Simulation summary

With GGA-PBEsol, we obtain for orthorhombic perovskite potassium niobate (remark: doubtful) a hole conductivity effective mass (directional harmonic mean) of 1.587 m_e.
With DFT-LDA, we obtain for K2AuAgTe2 [C2/m] a hole conductivity effective mass (directional harmonic mean) of 0.540 m_e.
Calculations on rhombohedral Ag3GeF7 [R3m, rhombohedral] (-1.5% uniaxial strain along [11-20]) with GGA-PBEsol (remark: doubtful) yield a hole conductivity effective mass (directional harmonic mean) of 4.565 m_e.
With GGA-PBEsol, we obtain for monoclinic Pb3Ti2SnO9 [Cm, monoclinic] (-4.5% uniaxial strain along [001]) a hole conductivity effective mass (directional harmonic mean) of 0.594 m_e, an energy difference ΔE with respect to the unstrained lattice of 17.68 meV per atom and a uniaxial stress (+ tensile, − compressive) of -9.878 GPa.